Calculated properties

Calculations on V4CaO9 in P4/n, No. 85 with r²SCAN+U yield a mean Bader charge (Ca) of 1.66 e, a mean Bader charge (V) of 2.11 e and a mean Bader charge (O) of -1.12 e.

Calculations on FrSnP in P63mc with r²SCAN+rVV10 yield a mean Bader charge (Fr) of 0.69 e, a mean Bader charge (Sn) of 0.40 e and a mean Bader charge (P) of -1.09 e.

With r²SCAN+U+rVV10, we obtain for MnSrNaBr5 in C2/c, No. 15 a mean Bader charge (Na) of 0.90 e, a mean Bader charge (Sr) of 1.60 e, a mean Bader charge (Mn) of 1.32 e and a mean Bader charge (Br) of -0.76 e.

With r2SCAN meta-GGA, we obtain for NaLi6BiO6 in R-3m a mean Bader charge (Na) of 0.89 e, a mean Bader charge (Li) of 0.88 e, a mean Bader charge (Bi) of 2.54 e and a mean Bader charge (O) of -1.45 e.